orthorhombic BaF2 [Pnma, no. 62] was studied in DFT (r2SCAN), where its lowest zone-center optical phonon frequency (negative if imaginary) equals 42.57 cm-1, its average ε∞ equals 2.456 and its direction-averaged n(0) equals 1.567. As measured, it has a refractive index of 1.518 (9-coordinated Ba, at 589 nm, mean over crystal directions if anisotropic). As measured, BaF2 (fluorite, Fm-3m) has an electronic permittivity of 2.17 (298 K).
Within DFT (LDA), CuGe2O5Sn [P3m1, no. 156] (+1.5% uniaxial deformation along [1-100]) is found to have a DOS within ~0.2 eV of EF of 0.289 states/eV per atom.